Task: estimate the MS-B86bl result for TiVPtSe$_6$ (No. 8).
Answer: calculated band gap 0.0 eV

Q: What does MACE-MPA-0 (machine-learned potential) give for Tl2BiO5 (C2/c) (-2.25% uniaxial strain along [100])?
A: The energy difference ΔE with respect to the unstrained lattice is 1.310 meV/atom and the longitudinal stress in uniaxial tension (+) or compression (−) is -1.141 GPa.

Task: estimate the MACE-MPA-0 (machine-learned potential) result for A15 Mo$_3$Ge.
Answer: formation energy from the elements -0.2 eV/atom
In experiments on it, the formation enthalpy is -21 kJ/mol, or -0.0544 eV/atom.

Q: What does PBEsol give for Nb$_2$TiTa$_2$C$_5$ (No. 160) (at 4 GPa)?
A: The volume is 11 Å³ per atom.

Task: estimate the PET-OMat-S (machine-learned potential) result for HfSiC$_2$ (No. 156).
Answer: lowest optical phonon frequency at Γ (imaginary shown as negative) 14.44 cm-1

Task: estimate the r2SCAN+D3(BJ) result for orthorhombic Ti2VReS8 (Imm2).
Answer: formation energy from the elements -1.2 eV/atom

Q: What does r2SCAN+SOC give for Ba$_5$Sr$_3$Ca$_2$Zn$_2$ (No. 107) (I4mm order with 29% unlike pairs)?
A: The DOS within ~0.4 eV of E$_F$ is 1.230 states/eV per atom.

Q: What does MACE-MPA-0 (machine-learned potential) give for Mg$_2$NiLi (No. 225)?
A: The bulk modulus B$_0$ is 50 GPa.

Task: estimate the MS-B86bl result for RbKHgSb (P63mc).
Answer: DOS within ~0.2 eV of E$_F$ 0.501 states/eV per atom and relative energy E$_{rel}$ (reference: P$\bar{6}$m2 structure) -0.69 meV/atom

Task: estimate the PBEsol result for CuNi$_3$S$_4$ (No. 215).
Answer: ν$_H$ 0.324, longitudinal wave velocity of the polycrystalline aggregate 4.120 km/s, polycrystalline transverse sound velocity 2.104 km/s and Θ$_D$ (elastic) 281.3 K

Q: What does LDA give for HgCdSeTe (No. 160)?
A: The volume is 30 Å³ per atom.

Q: What does PET-OMat-S (machine-learned potential) give for NbCrW (No. 115)?
A: The volume is 16 Å³ per atom.